DFT results

| formula | symmetry | system | theory | remark | result |
|---|---|---|---|---|---|
| BaO2 | Pnma | - | r2SCAN meta-GGA | doubtful | hole mass (harmonic mean over directions) 2.563 m_e |
| β-silicon carbide | - | -3% biaxial strain parallel to (110) | Vashishta (force field) | - | energy relative to the unstrained cell 26.83 meV/atom; mean in-plane stress, positive in tension -14.24 GPa |